DFT results

compound, theory, valence band offset (Sr2Nb2O7 relative to AgAlO2) [eV], conduction band offset (Sr2Nb2O7 relative to AgAlO2) [eV]
2H-AgAlO2(10-10) covered by orthorhombic Sr2Nb2O7(010), r²SCAN+rVV10 with HSE06 band edges, -2.09, -0.916